monoclinic ZrO$_2$ (P2$_1$/c), Ta$_\text{Zr}$–Y$_\text{Zr}$, charge 0
functional: DFT (r2SCAN)
remark: such values missed their lab check, which had only other elements
initial-state Zr 3d binding-energy shift from the perfect crystal (one atom 2.8 Å from the defect's centre): 0.05 eV

HfZrO4 (Pc), Sr on Hf's site next to a vacancy of O, polar orthorhombic phase, Hf and Zr in alternate (001) planes, charge -2, on the O site with 2 Hf at 2.04 to 2.13 Å and 1 Zr at 2.17 Å
functional: DFT (r2SCAN)
remark: such values missed their lab check, which had only other elements
initial-state Zr 3d binding-energy shift from the perfect crystal (one atom 2.8 Å from the defect's centre): -0.89 eV
initial-state Zr 3d binding-energy shift from the perfect crystal (one atom 3.4 Å from the defect's centre): -0.53 eV